DFT results

Q: What does r2SCAN meta-GGA give for Ge diffusion along the coincidence interface of Ru(0001) with Ti-terminated TiN(111) (matched at 16:13 surface cells, rotated by 13.9°, TiN strained by 0.3% and 0.3%) (remark: this method missed its lab check; an idealized interface)?
A: The migration barrier of the pair of substitutional Ge and a vacancy on Ru sites (along [2-1-10]) is 2.24 eV and the migration barrier of the pair of substitutional Ge and a vacancy on Ru sites (along [01-10]) is 2.24 eV.